First-principles data

[HSE06 hybrid DFT] intralayer W interstitial in free-standing monolayer WSi2N4 (remark: the same atoms are lower as another defect; not checked against measurements): formation energy for charge state q = 0, with μ_W from body-centered cubic W = 10.61 eV
[r2SCAN meta-GGA] m-HfO2, calcium atom occupying a hafnium lattice site paired with a tin atom occupying a hafnium lattice site (CaHf–SnHf), charge -2, atom: Sn with 6 O at 1.97 to 2.15 Å, part of the defect: ground-state q_Bader(Sn) = 2.54 e
[RPBE] copper occupying ruthenium sites at a Σ7 (321)/[-111] symmetrical tilt boundary in RuAl with the CsCl structure, 1.0 solute atoms per nm² (remark: not checked against measurements): segregation energy at the most favourable site relative to the corresponding bulk RuAl site, negative if bound = -0.49 eV
[r2SCAN meta-GGA] substitutional P_Si at the coincidence-site interface of C54-structure TiSi2(001) with TiN(111) terminated by N, one solute atom per 1.38 nm², matched at 7:19 surface cells, rotated by 4.2°, TiN strained by -3.1% and -3.6%, with a the shortest axis and c the longest (remark: not checked against measurements; an idealized interface, with no sites tried inside the TiN; may depend strongly on the coverage; the host has moments that may be an artifact; the conductor would break within itself first; the fracture surfaces are metastable): free surface segregation energy, bulk TiSi2 substitutional site → TiSi2 fracture surface (negative when surface-bound) = -1.20 eV
[PBE0-D3(BJ)//ωB97X-D3(BJ)] reactant-side complex (gas-phase ligand exchange, TaH2Cl3 + AlH3 → TaH3Cl2 + AlH2Cl), singlet (remark: not checked against measurements): enthalpy minus the summed enthalpies of the isolated reactants, all at 298 K = -147.5 kJ/mol
[r2SCAN meta-GGA] non-crystalline In-Zn oxide of metal composition In:Zn = 1:2, Zn atom (bonded to 4 O; to 5 O without the defect; 2.43 Å from the defect) at an O vacancy holding two H (charge 0; as two H on metals; the missing O was bonded to 2 In and 2 Zn; nearest metals In at 2.1 Å, Zn at 2.2 Å, Zn at 2.4 Å, In at 2.8 Å and Zn at 3.0 Å) (remark: not checked against measurements; a learned potential made the glass; includes a lasting rearrangement of the glass; with the core hole its sign may differ): Zn 1s binding energy shift in the initial-state approximation, relative to the Zn mean in the pristine film = 0.18 eV, Zn 1s BE shift (initial state only, same atom, defective minus pristine) = 0.60 eV
[PBEsol ΔSCF on r2SCAN+rVV10 geometries] 1 ML H(fcc)/Ru(0001), Ga atom (in a molecule with no bond to the surface; bonded to 3 C) of intact adsorbed GaEt3, coverage 0.99 per nm² (remark: not checked against measurements; a charge-transfer final state, so the main line may lie higher): ΔBE(Ga 2p3/2) + Φ(adsorbate-free surface), relative to Ga coordinated to 3 C in gaseous GaEt3 = -1.58 eV
[LAK on r2SCAN geometries] amorphous In-Ga oxide (In:Ga = 3:1), In atom (bonded to 6 O; 3.76 Å from the defect) at an O vacancy holding two H (charge +2; as one H on metal and a hydroxyl; the missing O was bonded to 4 In; nearest metals In at 2.2 Å, In at 2.2 Å, In at 2.2 Å, In at 2.7 Å and In at 3.8 Å) (remark: such values missed their lab check, which had only other elements; a learned potential made the glass): quadrupole coupling constant C_Q of ¹¹⁵In = -365 MHz
[r2SCAN+rVV10] single phosphorus adatom on a bare TaC(100) surface: shortest interatomic distance to C at the top of the lowest hopping barrier = 2.09 Å, hTS of the easiest hop (zero at the clean surface's outermost atom) = 1.54 Å, Bader charge at the transition state of the lowest-barrier hop = -0.13 e, absolute Hirshfeld spin moment of the adatom at the saddle point of the easiest hop = 0.00 μ_B
[r2SCAN ΔSCF] non-crystalline Ga-Zn oxide of metal composition Ga:Zn = 1:1, O atom (neighbours Ga at 1.82 Å (which has 4 O), Ga at 1.93 Å (5 O), Zn at 2.01 Å (4 O); 1.91 Å from the defect) at an O vacancy (charge +2; the missing O was bonded to 2 Ga and 1 Zn; nearest metals Zn at 2.1 Å, Ga at 2.1 Å, Ga at 2.5 Å, Ga at 3.1 Å and Ga at 3.7 Å) (remark: not checked against measurements; a learned potential made the glass; includes a lasting rearrangement of the glass; without the cell's charged background, about 0.2 eV higher per unit of positive charge): O 1s core-level binding energy shift relative to the O average in the defect-free film = 0.26 eV
[PBEsol on HSE06 geometries] zinc-blende GaP [F-43m], O on P's site next to S on P's site, charge +1, spin 1/2, about Cs symmetry, nucleus: P with 4 Ga at 2.35 to 2.37 Å, 2.37 Å from the atom with the most spin, mean of 2 alike (remark: this charge is never the stable one; the isotropic part lacks core polarization; in a test radical the isotropic part was over 25% off the all-electron value): A_iso(³¹P) = 104 MHz, ³¹P anisotropic hyperfine coupling constant b (A∥ = a + 2b) = 23.5 MHz
[harmonic transition-state theory on optB88-vdW//rev-vdW-DF2] O-transfer step from adsorbed CCO to the Ir(100) surface, CCO* → C2* + O* (remark: the same calculation in rev-vdW-DF2 missed its lab check on barriers): log10 kf(200 °C) in s⁻¹ = -14.2, log10 kf(300 °C) in s⁻¹ = -9.7, log10 kf(400 °C) in s⁻¹ = -6.5, log10 of the reverse rate coefficient in s⁻¹ per surface site at 300 °C, for unit coverages of the reacting species = -0.8
[RPBE at r2SCAN's lattice] zircon (ZrSiO4), phosphorus atom occupying a silicon lattice site paired with a silicon-site vacancy (PSi–VSi), charge 0, Cs symmetry, local vibrational mode: the highest of 2, mainly a stretch of O-O (remark: its lab check passed, but had no case like this): harmonic frequency = 1183 cm^-1
[RPBE//rev-vdW-DF2] the reaction NbF5* → NbF4* + F* on Si-terminated NbSi2(10-12) precovered with 16.9 Nb per nm², 1.53 nm² cell (remark: the surface itself rearranges; the layer rearranges into a lower form than its reference; the layer is metastable; only an estimate, as no saddle converged): transition-state energy referenced to the vapour-phase reactant = -3.40 eV, transition-state energy relative to that on the clean surface, both referenced to the gas phase = -4.03 eV
[HSE06 hybrid DFT] m-phase HfO2 (P21/c) containing scandium at 3.12% and vanadium at 3.12% of all cations, stress-free, one quasi-random Hf30ScVO64 cell (remark: not checked against measurements): orientationally averaged ε∞ = 4.34
[transition-state theory on RPBE//r2SCAN+rVV10] InN (000-1) surface, 2×2, In adatoms, otherwise adsorbate-free, reaction CH4(g) → CH3* + H* (dissociative adsorption; CH3 goes to the In adatom and H to the N rest atom) at an adatom and the nearest rest atom (bare In and bare N), 1.30 nm² cell (remark: r2SCAN+rVV10 missed its lab check on barriers; a spin crossing wasn't calculated): log10 of the reaction rate per free site in s⁻¹ from the gas at 1 Torr and 400 °C = -0.2, log10 of the reaction rate per free site in s⁻¹ from the gas at 1 Torr and 550 °C = 0.8, log10 of the reaction rate per free site in s⁻¹ from the gas at 1 Torr and 700 °C = 1.5
[r2SCAN meta-GGA] InAl3P4 [P-43m], interstitial Ar, an ordered alloy: QTAIM charge of the Ar atom with the defect in the +2 charge state = -0.11 e, QTAIM charge of the Ar atom with the defect in the 0 charge state = -0.22 e
[binary-encounter-Bethe (BEB) theory on G0W0 levels//ωB97X-D3(BJ)] gaseous Rh(CO)(PMe3), name: carbonyl(trimethylphosphine)rhodium (remark: not checked against measurements): total electron impact ionisation cross-section at 8 eV = 0.342 Å², total electron impact ionisation cross-section at 10 eV = 1.61 Å², total electron impact ionisation cross-section at 12 eV = 3.14 Å², total electron impact ionisation cross-section at 15 eV = 5.65 Å², total electron impact ionisation cross-section at 20 eV = 10.9 Å², total electron impact ionisation cross-section at 30 eV = 18.1 Å²
[r2SCAN meta-GGA] ordered ZnSe0.25S0.75 [P-43m], phosphorus interstitial (P(i)), an ordered alloy (remark: the spin is unsure; a lower state may be missing): number of unpaired electrons per defect of charge +3 = 0.0, number of unpaired electrons per defect of charge +2 = 1, number of unpaired electrons per defect of charge 0 = 1, number of unpaired electrons per defect of charge -1 = 0.0, on-site magnetic moment of P in the +2 charge state, integrated over the PAW sphere = 0.24 μ_B, on-site magnetic moment of P in the 0 charge state, integrated over the PAW sphere = 0.35 μ_B
[HSE06 on r2SCAN geometries] amorphous In-Ga-Zn oxide (In:Ga:Zn = 1:3:6), Zn atom (bonded to 5 O; 3.70 Å from the defect) at an O vacancy (charge +2; the missing O was bonded to 1 Ga and 2 Zn; nearest metals Zn at 2.3 Å, Zn at 2.4 Å, Ga at 2.5 Å, Zn at 2.9 Å and Ga at 3.0 Å) (remark: such values missed their lab check; a learned potential made the glass): ⁶⁷Zn C_Q = 14.2 MHz
[HSE06 hybrid DFT] HfSiO4 [I41/amd], boron atom occupying a silicon lattice site paired with a phosphorus atom occupying a silicon lattice site (BSi–PSi), charge -1, spin 1/2, about C1 symmetry, nucleus: B with 4 O at 1.50 to 1.51 Å, part of the defect, 3.79 Å from the atom with the most spin (remark: this charge is never the stable one; in a test radical the isotropic part was over 25% off the all-electron value): isotropic hyperfine parameter a for ¹¹B = -0.06 MHz, ¹¹B anisotropic hyperfine constant b (A∥ = a + 2b) = 0.30 MHz
[r2SCAN+rVV10] Pca2₁ HfO2 with 6.25% Sr on cation sites, compensated by vacancies on 3.12% of O sites, clamped to the polar phase's (111) plane at +2% biaxial strain, in its own lowest orientation, one quasi-random Hf30Sr2O62 cell (remark: not checked against measurements; the polar phase is strongly distorted; the best-oriented polar phase is strongly distorted): energy above the polar Pca2_1 film = 0.0 meV per formula unit
[RPBE ΔSCF on r2SCAN+rVV10 geometries] clean (100)-oriented TiN surface, C atom (in C4H13N2Si; bonded to 3 H and N; one of 4 alike) of the adsorbed product of the step SiH(NMe2)3 → SiH(NMe2)2* + NMe2*, coverage 0.86 per nm² (remark: not checked against measurements; the program warned about the relaxation's electronic state; the product may have lower forms; the hole is probably overscreened in this small cell; a charge-transfer final state, so the main line may lie higher): ΔBE(C 1s) vs. C bonded to 3 H and N in SiH(NMe2)3(g) (adsorbate-free surface work function added) = -1.77 eV
[HSE06 hybrid DFT] beta-Si3N4, iridium atom occupying a silicon lattice site (IrSi), charge -2, spin 1/2, about C1 symmetry, nucleus: N with 2 Si at 1.64 Å and 1 Ir at 2.14 Å, 2.14 Å from the atom with the most spin (remark: the ground state is unsure): atomic p spin population ρp (PAW sphere) = 0.063 electrons